Mn at the (221)[1-10] Σ9 STGB of fcc Rh, replacing Rh, 1.15 solute atoms per nm² by r²SCAN + Landauer transport (remark: this method missed its lab check on pure metals' clean boundaries; what a magnetic solute adds depends strongly on the functional; may not be converged) => spin-up specific resistance 0.874 fΩ m², spin-down areal resistance 0.910 fΩ m²
the (33-65) twin boundary in WC-type TaN by r²SCAN + Landauer transport (remark: this method missed its lab check on pure metals' clean boundaries; a lower structure may exist; sensitive to the cell, as the crystal has few channels) => spin-up specific resistance 166 fΩ m², spin-down areal resistance 138 fΩ m²